Task: estimate the HSE06 result for Cd4SeTe3 in Pm.
Answer: computed bandgap 1.30 eV

Task: estimate the HISS result for LiCoNiGe in No. 216.
Answer: computed bandgap 0.00 eV